{"formula": "organosilica glass (SiCOH) with equimolar CH3 and Si (model composition Si22C22O33H66)", "case": "reaction Si-CH3 + HBr → Si-Br + CH4 of one molecule with one Si-CH3 bond, product state for one representative 1.84 Å Si–C bond, attacked Si initially coordinated by 3 O and 1 C, leaving C by 3 H and 1 Si at 109°, 112° and 112° to that bond", "xc": "r2SCAN+rVV10", "remark": "the glass is a bond-switching model", "Si–Br_mol distance at the attacked Si [Å]": 2.21}